At the ωB97M-V//ωB97X-D3(BJ) level, gaseous Si(vinyl) (name: vinylsilicon) shows a ground-state spin multiplicity of 2. At the ωB97M-V//ωB97X-D3(BJ) level, gaseous IrH2F2 (name: difluorodihydridoiridium) shows a ground-state spin multiplicity of 2. According to ωB97M-V//PBE0-D3(BJ), gaseous Mo(OtBu)4 (remark: a ground state's spin is unsure) has a ground-state spin multiplicity of 1. According to ωB97M-V//ωB97X-D3(BJ), gaseous CoHCl(CO)3 has a ground-state spin multiplicity of 2. According to ωB97M-V//PBE0-D3(BJ), gaseous PdCl2 (remark: spin-orbit coupling is treated only roughly) has a ground-state spin multiplicity of 3. According to ωB97M-V//ωB97X-D3(BJ), gaseous SiCp (name: (cyclopentadienyl)silicon) has a ground-state spin multiplicity of 2. According to ωB97M-V//ωB97X-D3(BJ), gaseous ReH3⁻ (anion of: rhenium trihydride) (remark: the ion may have a lower form) has a ground-state spin multiplicity of 4. At the ωB97M-V//ωB97X-D3(BJ) level, gaseous RhH(PF3) (name: hydrido(trifluorophosphine)rhodium) shows a ground-state spin multiplicity of 1. At the ωB97M-V//ωB97X-D3(BJ) level, gaseous MoF2(NH2)⁻ (anion of: amidodifluoromolybdenum) (remark: a ground state's spin is unsure) shows a ground-state spin multiplicity of 3. According to ωB97M-V//ωB97X-D3(BJ), gaseous CuO⁻ (anion of: copper monoxide) has a ground-state spin multiplicity of 1. According to ωB97M-V//PBE0-D3(BJ), gaseous Ag(dmamp) (dmamp: 1-dimethylamino-2-methyl-2-propoxo) has a ground-state spin multiplicity of 1. At the ωB97M-V//ωB97X-D3(BJ) level, gaseous Ru(O)H2⁺ (rearranged, cation of: dihydridooxoruthenium) shows a ground-state spin multiplicity of 4. At the ωB97M-V//ωB97X-D3(BJ) level, gaseous Cu(NH2NH)(acac) (acac: acetylacetonate) shows a ground-state spin multiplicity of 2. At the ωB97M-V//ωB97X-D3(BJ) level, gaseous Ru(CO)(N2) (name: carbonyl(dinitrogen)ruthenium) shows a ground-state spin multiplicity of 3. According to ωB97M-V//ωB97X-D3(BJ), gaseous VF⁻ (anion of: vanadium monofluoride) has a ground-state spin multiplicity of 4. According to ωB97M-V//ωB97X-D3(BJ), gaseous Ti(CH3NCH2)(N(CH3)2)2Cp has a ground-state spin multiplicity of 2.